Calculated properties

With r2SCAN meta-GGA, we obtain for melt-quenched amorphous Ti67Zn16N17 (at.%) (remark: a learned potential made the glass; the density missed its lab check) a mean coordination by solid-angle shells of 11.356 and a mean bond length by solid-angle shells of 2.738 Å.

Calculations on cubic tetranickel nitride with r2SCAN meta-GGA yield a reflectance at 450 nm of 35 %, a reflectance at 550 nm of 38 %, a reflectance at 633 nm of 50 % and a reflectance at 650 nm of 51 %.